DFT results

We ran r2SCAN on LaIr3Si7 (R-3c) and found that its cohesive energy with spin-orbit coupling is 5.75 eV/atom.
We ran r2SCAN on K2Li2HfS4 (C2/m, monoclinic) and found that its cohesive energy with spin-orbit coupling is 4.17 eV/atom.
When Rb8Pt3O8 (C2/m, monoclinic) is calculated with r²SCAN+rVV10, the cohesive energy with spin-orbit coupling is 3.57 eV/atom.
When C6H8Cl4N4Pt (C2/c, monoclinic) is calculated with r²SCAN+rVV10, the cohesive energy with spin-orbit coupling is 4.41 eV/atom.